Computed values

Task: estimate the r²SCAN result for a neutral Pt vacancy (site 3 of 4) in TiPt9Cu2 in P4/mmm (48-atom cell, from the pure elements).
Answer: ΔEf 1.48 eV

Q: What does MACE-MPA-0 (machine-learned potential) give for a neutral N vacancy (VN) (site 5 of 6) in NbTiZr4N6 in P3m1, no. 156 (48-atom cell, from the pure elements)?
A: The ΔEf is 1.89 eV.

Task: estimate the MACE-MPA-0 (machine-learned potential) result for a neutral Ge vacancy (site 1 of 2) in LaYFe2CGe2 in Cm (28-atom cell, from the pure elements).
Answer: ΔEf 2.72 eV

Q: What does LAK give for a neutral Pb vacancy (VPb) (next to 3 S and 3 Se) in Pb4S2SeTe in P-1, no. 2 (32-atom cell, from the pure elements) (remark: doubtful: it includes the strain energy of another functional's geometry)?
A: The ΔEf is 2.66 eV.

Task: estimate the r²SCAN result for a neutral Zn vacancy (VZn) (8-fold site) in Zn4RhZr5 in P4/mmm, no. 123 (40-atom cell, from the pure elements).
Answer: ΔEf 1.79 eV

Task: estimate the SevenNet-l3i5 (machine-learned potential) result for neutral antisite Cu on the Sn sublattice (CuSn) (site 1 of 3) in Sn6InCu3Au2 in P-3m1, no. 164 (36-atom cell, from the pure elements).
Answer: ΔEf 0.32 eV

Q: What does PBEsol give for a neutral Zn vacancy (VZn) (6-fold site) in Sn2Zn3MgO8 in C2/m, no. 12 (28-atom cell, from the pure elements)?
A: The ΔEf is 5.64 eV.

Task: estimate the r²SCAN result for a neutral Cl vacancy (VCl) in a sheet of cadmium(II) chloride (36-atom cell, Cl-rich).
Answer: ΔEf 3.70 eV

Task: estimate the GAM result for neutral N in an interstitial position (N(i)) in Al5ZnSc6 in Cmmm, no. 65 (36-atom cell, from the pure elements) (remark: doubtful: it includes the strain energy of another functional's geometry).
Answer: ΔEf -0.94 eV

Q: What does HSE06 give for a neutral P vacancy (VP) in Ca3As2P in P-62m, no. 189 (36-atom cell, from the pure elements) (remark: doubtful: it includes the strain energy of another functional's geometry)?
A: The ΔEf is 2.27 eV.

Q: What does LDA give for a neutral N vacancy (VN) (site 2 of 3) in Ga6N3P2As in Pm, no. 6 (24-atom cell, from the pure elements) (remark: doubtful: it includes the strain energy of another functional's geometry)?
A: The ΔEf is 2.67 eV.

Q: What does PET-MAD-S 1.6 (machine-learned potential) give for a neutral Ge vacancy (VGe) (site 1 of 3) in AgIr3Sr2Ge4 in C222, no. 21 (30-atom cell, from the pure elements)?
A: The ΔEf is 2.15 eV.

Q: What does r2SCAN+rVV10 give for a neutral In vacancy in Mg3NiIn3Ge2 in P31m (27-atom cell, from the pure elements) (remark: doubtful: it includes the strain energy of another functional's geometry)?
A: The ΔEf is 1.17 eV.

Q: What does SOGGA11 give for a neutral Ni-on-Si antisite in Ni2Si in Pmmn (36-atom cell, Si-rich) (remark: doubtful: it includes the strain energy of another functional's geometry)?
A: The ΔEf is 2.19 eV.

Task: estimate the PET-OMat-S (machine-learned potential) result for a neutral S vacancy (Vac(S)) (site 4 of 8) in V2WTaS8 in P3m1, no. 156 (36-atom cell, from the pure elements) (remark: doubtful: it includes the strain energy of another functional's geometry).
Answer: ΔEf 3.19 eV

Q: What does r²SCAN give for a neutral Sn vacancy (VSn) in SnAg2Sb in P21/m, no. 11 (32-atom cell, from the pure elements)?
A: The ΔEf is 0.44 eV.

Q: What does PBEsol give for a neutral As-on-Pd antisite (12-fold site) in MgPd7As2Te2 in I4/mmm (24-atom cell, from the pure elements)?
A: The ΔEf is 0.41 eV.

Q: What does rev-vdW-DF2 give for a neutral N vacancy (VN) (next to 4 Hf and 2 Mg) in Hf3MgN4 in Pm-3m, no. 221 (32-atom cell, from the pure elements) (remark: doubtful: it includes the strain energy of another functional's geometry)?
A: The ΔEf is 4.48 eV.

Task: estimate the PBEsol result for neutral antisite Ir on the Sc sublattice (IrSc) (14-fold site) in ZnIr2Sc3 in P4/mmm, no. 123 (24-atom cell, from the pure elements).
Answer: ΔEf 1.59 eV

Task: estimate the PBEsol result for a neutral H vacancy (VH) (6-fold site) in PdCs3H5 in P4/mbm, no. 127 (36-atom cell, from the pure elements).
Answer: ΔEf 0.91 eV

Task: estimate the BEEF-vdW result for a neutral Ni vacancy (site 2 of 2) in LiNiF3 in R-3 (40-atom cell, from the pure elements) (remark: doubtful: it includes the strain energy of another functional's geometry).
Answer: ΔEf 2.86 eV

Q: What does LDA give for a neutral Ge vacancy (VGe) (site 1 of 4) in ordered Ge0.625Si0.375 in Amm2, no. 38 (48-atom cell, Ge-rich) (remark: doubtful: it includes the strain energy of another functional's geometry)?
A: The ΔEf is 3.22 eV.

Task: estimate the PBEsol result for a neutral C vacancy (VC) in AuZr2C in P21/m, no. 11 (32-atom cell, from the pure elements).
Answer: ΔEf 2.37 eV

Q: What does HSE06 give for neutral antisite Ga on the Al sublattice (GaAl) (site 1 of 3) in Al4Ga3CuCa2 in P-4m2, no. 115 (30-atom cell, from the pure elements) (remark: doubtful: it includes the strain energy of another functional's geometry)?
A: The ΔEf is 0.03 eV.

Task: estimate the PBEsol result for neutral antisite Cu on the Ni sublattice (CuNi) (next to 3 Al, 3 Cu and 6 Ni) in Al4CuNi2 in R3m, no. 160 (28-atom cell, from the pure elements).
Answer: ΔEf 0.18 eV

Q: What does r2SCAN+D3(BJ) give for neutral antisite Se on the Au sublattice (SeAu) in AuK3Se2 in R-3c, no. 167 (24-atom cell, from the pure elements) (remark: doubtful: it includes the strain energy of another functional's geometry)?
A: The ΔEf is 0.83 eV.

Task: estimate the PBEsol result for a neutral Sc vacancy in Sc2IrInO8 in Cmmm (24-atom cell, from the pure elements).
Answer: ΔEf 12.60 eV

Q: What does HSE06 give for neutral B in an interstitial position (B(i)) in SnGaAg4 in C2/m, no. 12 (24-atom cell, from the pure elements) (remark: doubtful: it includes the strain energy of another functional's geometry)?
A: The ΔEf is 2.12 eV.

Q: What does PBEsol give for neutral H in an interstitial position (H(i)) in IrThSi3 in I4mm, no. 107 (under -2% of biaxial strain in the (001) plane (on the ordered crystal's own axes), 25-atom cell, from the pure elements)?
A: The ΔEf is 0.79 eV.

Q: What does vdW-DF-cx give for neutral antisite Rh on the Sc sublattice (RhSc) in RhScLaSi2 in I-4m2, no. 119 (25-atom cell, from the pure elements) (remark: doubtful: it includes the strain energy of another functional's geometry)?
A: The ΔEf is -0.17 eV.

Task: estimate the PET-MAD-S 1.6 (machine-learned potential) result for a neutral Sb vacancy (VSb) (8-fold site) in AgLaSb2 in P4/nmm, no. 129 (32-atom cell, from the pure elements).
Answer: ΔEf 1.36 eV

Q: What does r2SCAN+rVV10 give for a neutral Si interstitial in Ca3Cu4Si2 in C2/m (27-atom cell, from the pure elements)?
A: The ΔEf is 0.10 eV.